DFT results

Q: What does ωB97M(2)//PBE0-D3(BJ) give for gaseous WO2?
A: The energy of the triplet relative to the broken-symmetry singlet is 24.8 kJ/mol.

Q: What does ωB97M(2)//PBE0-D3(BJ) give for gaseous Ni(acac)2 (acac: acetylacetonate) (remark: a ground state's spin is unsure)?
A: The energy of the triplet relative to the broken-symmetry singlet is 45.1 kJ/mol.